Simulation summary

- ScHf6N (space group C2/c): r²SCAN average Sc Bader charge 1.28 e, average Hf Bader charge 0.13 e, average N Bader charge -2.03 e
- SnTe2 (tin ditelluride) (space group R-3m): r²SCAN+rVV10 average Sn Bader charge 0.82 e, average Te Bader charge -0.41 e